Crystal  Space group  System  Method  Refractive index at λ = 589 nm from the Bethe–Salpeter equation  observed
ilmenite-type zinc metasilicate  -  -  HSE06+BSE  1.930  ZnSiO3 (amorphous): refractive index = 1.65 (at 589 nm)
K2NiF4-type distrontium stannate  I4/mmm, tetragonal  [110] axis strained uniaxially by -3%  HSE06+BSE  2.019  -
aluminium nitride (AlN)  Fm$\bar{3}$m, cubic  uniaxial strain ∥ [110]: -3%, transverse dimensions constant  HSE06+BSE  2.339  unstrained AlN (P63mc): refractive index = 2.15 (infrared)
InGaS$_{3}$  Cmc2$_{1}$, orthorhombic  -  HSE06+BSE  2.713  -
SrCl2  P63/mmc  -  G0W0+BSE  1.899  SrCl2 (Fm-3m): refractive index = 1.65 (at 589 nm)